Q: What does DFT (r2SCAN) give for a calcium dopant on a rubidium site in InLiRb2F6 (space group Fm-3m, cubic) (site fraction 1/8)?
A: The per-atom volume change ΔV/V0 is 2.301 %.

Q: What does r²SCAN+D3(BJ)-ATM give for the (001) surface of GaVO4 (space group C2/m) (12.4 Å film)?
A: The surface energy per unit area is 0.55 J/m^2.

Task: estimate the rev-vdW-DF2 result for the Ga2Co3V(110) surface (space group P4/mmm, tetragonal) (7.6 Å thick film) (remark: doubtful: it includes the strain energy of another functional's geometry).
Answer: surface energy per unit area 2.10 J/m^2

Q: What does DFT (r2SCAN) give for half-Heusler PtDySb?
A: The net spin moment is 1.64 μB/atom.

Task: estimate the PBEsol+D3(BJ) result for Zn5CdS6 (space group Cm, monoclinic).
Answer: calculated largest spacing between adjacent energy levels near the Fermi level 1.736 eV and calculated HOMO-LUMO gap 1.736 eV

Q: What does DFT (r2SCAN) give for Rh2CaB2 (space group Fddd, orthorhombic)?
A: The electronic DOS in a window of about ±0.2 eV centered on the Fermi energy is 0.180 states/eV per atom.

Task: estimate the r²SCAN+rVV10 result for the thortveitite-type Co2P2O7(110) surface (10.0 Å thick film) (remark: doubtful: it includes the strain energy of another functional's geometry).
Answer: surface energy per unit area 0.65 J/m^2

Task: estimate the hybrid DFT (HSE06) result for PtAl2In6O8 (space group Fm-3m, cubic).
Answer: atomic volume 14.4 Å^3/atom

Task: estimate the TASK result for the GaZnPdRh(110) surface (space group P4mm, tetragonal) (10.7 Å thick film).
Answer: work function Φ 4.57 eV

Task: estimate the DFT (r2SCAN) result for a neutral vacant copper site in CuCsC2 (space group P4_2/mmc, tetragonal) (32-site supercell) (remark: doubtful: differences from other cells or methods may come from unequal k-meshes, smearings or other settings).
Answer: largest single-site spin moment (m_max) 0.147 Bohr magnetons

Task: estimate the DFT (r2SCAN) result for a gallium dopant on a mercury site (next to 4 S) in Zn5Hg3S3Se5 (space group P3m1, trigonal) (site fraction 1/9).
Answer: lattice constant a 4.055 angstrom, c lattice constant 26.77 angstrom, ⟨dNN⟩ (dopant site, 4-fold coordination) 2.307 angstrom and per-atom volume change ΔV/V0 -0.254 %

Task: estimate the MS0 result for NiAs-type SnPt (space group P6_3/mmc, hexagonal).
Answer: electronic DOS in a window of about ±0.4 eV centered on the Fermi energy 0.359 states/eV per atom

Task: estimate the DFT (PBEsol) result for In4Al2N5As (space group Cm, monoclinic).
Answer: atomic volume 15.3 Å^3/atom

Task: estimate the DFT (r2SCAN) result for the (001) surface of CoGa2 (space group Cmcm) (12.1 Å film).
Answer: calculated band gap 0.00 eV

Q: What does DFT (r2SCAN) give for the GeHfO3(11-20) surface (space group R3m, rhombohedral) (11.5 Å thick film)?
A: The surface energy per unit area is 0.84 J/m^2.

Q: What does AM05 give for the TiZr2HfN4(010) surface (space group C2/m, monoclinic) (4.7 Å thick film)?
A: The electronic DOS in a window of about ±0.2 eV centered on the Fermi energy is 0.594 states/eV per atom.